Computed values

A 2D slab of GeSb2SeTe3 (+4% biaxial strain in its plane) was studied in optB88-vdW, where its calculated smallest direct gap equals 0.484 eV.

Within r2SCAN meta-GGA, Na3SbSeS3 (R3m, no. 160) (-1.5% biaxial strain in the (0001) plane) is found to have a cell volume per atom of 24 Å³ per atom.

Within DFT (PBEsol), Ta2MoCo9 intermetallic (R-3m, no. 166) (-1.6% uniaxial strain along [0001]) is found to have a cell volume per atom of 11 Å³ per atom.

SrHgPBr (Pmm2, no. 25) was studied in PBE+D3(BJ) (remark: without LO-TO splitting), where its top zone-centre optical mode equals 330 cm^-1.

Hf2GeO6 (Immm, no. 71) was studied in DFT (PBEsol), where its calculated energy band gap equals 0.8 eV.

Within DFT (PBE), cobalt titanium germanide (Co2Ti4Ge5) (Ibam, no. 72) is found to have a ΔEf of -0.5 eV/atom.

ordered In0.25Al0.75As (Amm2, no. 38) (on the lattice of GaAl3As4) was studied in HSE03, where its calculated energy band gap equals 1.6 eV.

Within DFT (PBEsol), hafnium tantalum niobium nitride (Hf2Ta3NbN6) (P-6m2, no. 187) is found to have a cell volume per atom of 11 Å³ per atom.